Relaxed structures from a DFT study of Ce on Sc's site in ScAl7N8 (Cm)

They can include metastable forms and reference structures, such as a clean host or a free molecule. Learned potentials proposed many of the starting structures, and made any amorphous part.

A periodic cell (Al28CeN32Sc3, charge +2, net moment 1 μB), relaxed in DD-RSH-CAM with forces of up to 0.27 eV/Å left:
64
Lattice="-5.0116 6.3218 5.4805 5.0116 6.3218 -5.4805 -5.0257 6.3218 -5.484" pbc="T T T"
Al 0.036 11.04 -8.177
N -0.638 9.488 -7.413
Al -2.512 9.488 -7.31
Al -2.443 12.643 -7.294
N -0.526 12.643 -7.307
N -2.912 6.322 -5.471
N 2.05 6.322 -5.477
N -3.035 9.469 -5.457
Sc -0.006 9.476 -5.498
N 2.056 9.482 -5.471
Sc -5.023 12.643 -5.473
N -2.956 12.643 -5.474
N -3.035 15.817 -5.457
Al 0.029 6.322 -5.434
Al -4.976 9.521 -5.443
Al -4.976 15.766 -5.443
N -0.554 7.818 -4.481
Al -2.43 7.907 -4.505
Al 2.506 7.943 -4.502
N -5.613 8.004 -4.474
N -5.613 10.976 -4.494
Al -2.479 11.076 -4.54
N -0.592 11.147 -4.511
Al -2.479 14.211 -4.54
N -5.613 14.31 -4.494
N -5.613 17.283 -4.474
Al 0.07 10.986 -2.813
N -3.072 4.727 -2.716
Al 0.031 4.773 -2.713
N 1.933 4.753 -2.704
Al -4.975 7.925 -2.697
N -3.072 7.916 -2.716
Al 0.031 7.87 -2.713
N 1.933 7.89 -2.704
Al -5 11.019 -2.746
N -3.101 11.028 -2.735
Al -5.001 14.268 -2.745
N -3.102 14.258 -2.735
N -0.72 12.643 -2.202
N -0.626 6.321 -1.916
N -5.649 9.477 -1.933
Al -2.68 12.643 -1.895
N -0.518 3.141 -1.805
Al -2.441 3.159 -1.815
Al -2.508 6.321 -1.828
Al -7.524 9.477 -1.83
Al -2.441 9.484 -1.815
N -0.517 9.502 -1.805
Al -7.386 12.643 -1.846
N -5.488 12.643 -1.82
Ce -0.055 12.643 -0.117
Al -4.978 6.321 0.022
N -3.035 6.321 0.027
Sc -5.018 9.489 -0.018
N -2.955 9.482 0.01
Al -2.46 4.732 0.938
Al -2.46 7.911 0.938
N -5.604 7.817 0.97
Al -2.505 11.022 0.979
Al -7.441 11.058 0.975
N -5.566 11.147 0.999
Al -4.941 7.979 2.668
N -3.066 4.763 2.776
N -3.066 7.88 2.776

A periodic cell (Al28CeN32Sc3, charge +1), relaxed in DD-RSH-CAM:
64
Lattice="-5.0116 6.3218 5.4805 5.0116 6.3218 -5.4805 -5.0257 6.3218 -5.484" pbc="T T T"
Al 0.02 11.015 -8.178
N -0.644 9.463 -7.406
Al -2.526 9.471 -7.317
Al -2.445 12.643 -7.306
N -0.529 12.644 -7.329
N -2.84 6.321 -5.479
N 2.042 6.321 -5.461
N -3.045 9.468 -5.46
Sc 0 9.48 -5.492
N 2.055 9.497 -5.484
Sc -5.021 12.643 -5.488
N -2.956 12.643 -5.485
N -3.045 15.819 -5.46
Al 0.04 6.321 -5.443
Al -4.996 9.531 -5.45
Al -4.996 15.755 -5.449
N -0.542 7.819 -4.483
Al -2.41 7.909 -4.516
Al 2.503 7.953 -4.511
N -5.644 8.068 -4.453
N -5.614 10.995 -4.493
Al -2.47 11.077 -4.547
N -0.591 11.146 -4.528
Al -2.47 14.209 -4.547
N -5.614 14.291 -4.493
N -5.644 17.219 -4.452
Al 0.024 11.061 -2.789
N -3.082 4.727 -2.732
N 1.933 4.748 -2.703
Al 0.033 4.763 -2.717
N -3.082 7.916 -2.732
Al 0.033 7.88 -2.717
N 1.933 7.895 -2.704
Al -4.992 7.951 -2.698
Al -4.988 11.04 -2.743
N -3.088 11.037 -2.739
Al -4.988 14.247 -2.743
N -3.088 14.25 -2.739
N -0.676 12.643 -2.037
N -0.633 6.321 -1.928
N -5.656 9.502 -1.926
Al -7.397 12.643 -1.854
Al -2.569 12.643 -1.885
N -0.523 3.146 -1.817
Al -2.439 3.157 -1.826
Al -2.515 6.322 -1.842
Al -7.538 9.494 -1.836
Al -2.439 9.486 -1.825
N -0.523 9.497 -1.817
N -5.499 12.643 -1.823
Al -4.99 6.322 0.012
N -3.043 6.322 0.009
Sc -5.012 9.484 -0.012
N -2.956 9.468 -0.004
Ce -0.005 12.644 -0.019
Al -2.468 4.74 0.939
Al -2.468 7.903 0.939
N -5.603 7.819 0.953
Al -2.509 11.012 0.97
Al -7.422 11.055 0.964
N -5.553 11.146 0.997
Al -4.987 7.903 2.691
N -3.081 4.767 2.762
N -3.081 7.876 2.762

A periodic cell (Al28CeN32Sc3, net moment 1 μB), relaxed in DD-RSH-CAM with forces of up to 0.20 eV/Å left:
64
Lattice="-5.0116 6.3218 5.4805 5.0116 6.3218 -5.4805 -5.0257 6.3218 -5.484" pbc="T T T"
Al 0.005 11.008 -8.186
N -0.643 9.452 -7.387
Al -2.523 9.47 -7.312
Al -2.437 12.647 -7.304
N -0.524 12.648 -7.323
N -2.685 6.324 -5.474
N 2.006 6.326 -5.465
N -3.042 9.47 -5.456
Sc 0.014 9.481 -5.488
N 2.059 9.507 -5.489
Sc -5.014 12.647 -5.492
N -2.951 12.648 -5.482
N -3.042 15.825 -5.457
Al 0.011 6.325 -5.441
Al -5.006 9.519 -5.434
Al -5.006 15.776 -5.434
N -0.516 7.839 -4.464
Al -2.385 7.908 -4.517
Al 2.509 7.95 -4.506
N -5.613 11.014 -4.498
Al -2.465 11.078 -4.546
N -0.588 11.143 -4.546
Al -2.465 14.217 -4.546
N -5.612 14.28 -4.498
N -5.681 8.134 -4.41
N -5.681 17.162 -4.41
Al 0.008 11.082 -2.79
N -3.086 4.733 -2.734
Al 0.037 4.762 -2.702
N 1.929 4.751 -2.686
N -3.087 7.918 -2.735
Al 0.036 7.89 -2.702
N 1.929 7.898 -2.686
Al -5.007 7.966 -2.705
Al -4.988 11.043 -2.748
N -3.096 11.028 -2.746
Al -4.988 14.252 -2.748
N -3.095 14.266 -2.745
N -0.727 12.647 -2.126
N -0.638 6.326 -1.926
N -5.656 9.521 -1.907
Al -2.571 12.647 -1.888
N -0.522 3.15 -1.815
Al -2.437 3.165 -1.828
Al -2.521 6.326 -1.844
Al -7.537 9.503 -1.833
Al -2.439 9.486 -1.828
N -0.523 9.501 -1.814
Al -7.375 12.649 -1.844
N -5.479 12.648 -1.844
Al -4.992 6.326 0.01
N -3.043 6.325 0.011
Sc -4.998 9.492 -0.008
N -2.953 9.467 -0.009
Ce -9.996 12.648 -0.029
Al -2.466 4.742 0.945
N -5.599 7.831 0.935
Al -2.465 7.909 0.943
Al -2.502 11.023 0.974
Al -7.396 11.063 0.964
N -5.527 11.134 1.016
Al -5.003 7.89 2.69
N -3.085 4.777 2.764
N -3.084 7.876 2.763

A periodic cell (Al28CeN32Sc3, charge -1, net moment 2 μB), relaxed in DD-RSH-CAM with forces of up to 0.19 eV/Å left:
64
Lattice="-5.0116 6.3218 5.4805 5.0116 6.3218 -5.4805 -5.0257 6.3218 -5.484" pbc="T T T"
Al -0.01 11.019 -8.176
N -0.648 9.452 -7.371
Al -2.529 9.465 -7.306
Al -2.445 12.637 -7.29
N -0.533 12.645 -7.284
Al -0.036 6.316 -5.463
N 1.967 6.329 -5.463
Sc 0.01 9.49 -5.468
N 2.052 9.508 -5.502
N -2.949 12.629 -5.467
N -2.972 15.779 -5.451
Al -4.978 15.909 -5.512
Al -5.024 9.514 -5.429
N -3.052 9.458 -5.449
N -0.519 7.827 -4.48
Al -2.385 7.896 -4.524
Al 2.49 7.943 -4.509
N -5.597 11.027 -4.522
Al -2.454 11.068 -4.527
N -0.573 11.135 -4.485
Al -2.448 14.195 -4.535
N -5.598 14.347 -4.527
N -5.72 8.141 -4.393
N -5.724 17.217 -4.37
N -3.114 7.886 -2.755
Al -4.986 11.041 -2.765
Al -4.988 14.273 -2.773
N -3.093 4.722 -2.744
Al 0.034 4.747 -2.703
N 1.918 4.745 -2.675
Al 0.025 7.854 -2.721
N 1.92 7.884 -2.68
Al -5.027 7.951 -2.706
N -3.1 11.02 -2.739
Al 0.026 11.051 -2.672
N -3.099 14.26 -2.744
N -0.742 12.667 -2.103
Al -2.527 6.312 -1.856
N -0.648 6.299 -1.933
N -0.585 9.402 -1.871
N -5.646 9.525 -1.914
Al -7.364 12.629 -1.877
Al -2.578 12.644 -1.871
N -5.476 12.651 -1.884
N -0.528 3.144 -1.814
Al -2.443 3.155 -1.836
Al -7.53 9.499 -1.833
Al -2.463 9.455 -1.841
Al -4.981 6.308 0.044
N -3.03 6.33 0.002
Sc 0.011 6.365 -0.016
Sc -5.027 9.476 -0.004
N -2.98 9.472 -0.018
Ce -9.947 12.644 -0.044
N -7.645 12.64 -0.024
Al -2.452 4.74 0.92
Al -2.448 7.932 0.926
Al -7.406 11.047 0.941
N -5.582 7.808 0.957
Al -2.523 11.036 0.969
N -5.532 11.123 1.018
N -3.043 4.759 2.721
Al -4.997 7.883 2.705
N -3.073 7.874 2.754

A periodic cell (Al28CeN32Sc3, charge -3, net moment 2 μB), relaxed in DD-RSH-CAM:
64
Lattice="-5.0116 6.3218 5.4805 5.0116 6.3218 -5.4805 -5.0257 6.3218 -5.484" pbc="T T T"
Al -0.025 10.926 -8.23
N -0.642 9.398 -7.392
N -0.633 12.437 -7.406
Al -2.523 9.46 -7.316
Al -2.474 12.605 -7.31
Al -0.015 6.309 -5.455
N 2.034 9.495 -5.471
Sc -0.019 9.569 -5.483
N -2.986 12.674 -5.477
Al -5.029 15.754 -5.466
N 1.99 6.325 -5.425
Al -4.968 9.396 -5.432
N -2.943 9.531 -5.446
N -3.079 15.821 -5.448
Ce -4.945 6.367 -5.327
Al -2.352 7.929 -4.563
N -0.482 7.865 -4.506
Al 2.511 7.955 -4.462
N -5.568 10.959 -4.507
Al -2.421 11.141 -4.537
N -0.553 11.261 -4.539
N -5.584 14.249 -4.515
Al -2.481 14.222 -4.489
N -5.724 17.084 -4.431
N -5.709 8.135 -4.226
N -3.108 4.73 -2.764
N -3.025 7.916 -2.803
Al -4.981 11.053 -2.756
Al 0.008 11.131 -2.777
N 1.88 4.719 -2.698
Al 0.001 4.757 -2.744
Al 0.023 7.897 -2.73
N 1.899 7.896 -2.658
N -3.079 11.049 -2.733
Al -4.991 14.222 -2.75
N -3.115 14.251 -2.688
Al -4.999 7.931 -2.414
N -0.64 6.338 -1.976
N -0.704 12.598 -1.952
Al -2.527 6.338 -1.865
N -0.526 9.495 -1.85
N -5.733 9.659 -1.895
Al -7.388 12.651 -1.861
N -5.488 12.651 -1.865
Al -2.459 3.181 -1.813
N -0.589 3.259 -1.786
Al -7.554 9.523 -1.822
Al -2.447 9.469 -1.843
Al -2.539 12.64 -1.82
Al -4.963 6.571 -0.102
N -2.917 6.275 0.007
Sc -0.032 6.275 -0.039
Sc -4.984 9.31 -0.045
N -2.916 9.47 -0.024
N -7.652 12.644 -0.015
Al -2.426 4.712 0.948
Al -2.451 7.895 0.903
Al -7.367 11.043 0.938
Al -2.525 11 0.967
N -5.519 11.114 0.981
N -5.675 7.856 1.197
N -3.042 7.882 2.724
N -3.098 4.783 2.75
Al -4.993 7.905 2.913

A periodic cell (Al28CeN32Sc3, charge -2, net moment 1 μB), relaxed in DD-RSH-CAM:
64
Lattice="-5.0116 6.3218 5.4805 5.0116 6.3218 -5.4805 -5.0257 6.3218 -5.484" pbc="T T T"
Al -0.02 10.986 -8.192
N -0.638 9.43 -7.383
Al -2.521 9.465 -7.307
Al -2.46 12.63 -7.29
N -0.582 12.559 -7.321
Al -0.016 6.31 -5.453
Al -4.97 9.39 -5.469
Sc -0.018 9.526 -5.472
N 2.033 9.493 -5.475
N -2.972 12.666 -5.465
Ce -4.951 6.34 -5.421
N 1.986 6.322 -5.437
N -2.956 9.52 -5.44
Al -5.028 15.767 -5.436
N -3.068 15.824 -5.442
N -0.502 7.845 -4.481
Al -2.375 7.92 -4.548
Al 2.506 7.943 -4.478
N -5.586 10.95 -4.515
Al -2.434 11.119 -4.529
N -0.558 11.215 -4.529
Al -2.479 14.221 -4.498
N -5.588 14.253 -4.51
N -5.717 17.118 -4.393
N -5.706 8.101 -4.291
N -3.11 4.746 -2.751
N -3.052 7.919 -2.77
Al -4.991 11.033 -2.761
Al 0.011 11.11 -2.771
N 1.903 4.743 -2.682
Al 0.014 4.771 -2.734
Al 0.028 7.895 -2.712
N 1.908 7.897 -2.661
N -3.092 11.037 -2.731
Al -4.992 14.239 -2.746
N -3.111 14.259 -2.703
Al -4.996 7.951 -2.556
N -0.643 6.339 -1.951
N -0.726 12.611 -2.02
Al -2.524 6.335 -1.856
N -5.712 9.581 -1.903
N -5.483 12.644 -1.867
Al -7.38 12.657 -1.861
Al -2.464 3.186 -1.818
N -0.59 3.252 -1.826
Al -7.556 9.515 -1.819
Al -2.439 9.479 -1.832
N -0.522 9.498 -1.828
Al -2.561 12.642 -1.84
N -2.979 6.295 0.01
Sc -0.01 6.278 -0.022
Al -4.96 6.454 -0.004
Sc -4.976 9.364 -0.031
N -2.915 9.474 -0.014
N -7.657 12.639 -0.012
Al -2.44 4.713 0.944
Al -2.446 7.904 0.915
Al -2.519 11.013 0.979
Al -7.375 11.05 0.952
N -5.516 11.111 0.986
N -5.647 7.832 1.106
N -3.04 7.887 2.724
N -3.088 4.781 2.757
Al -4.991 7.912 2.865
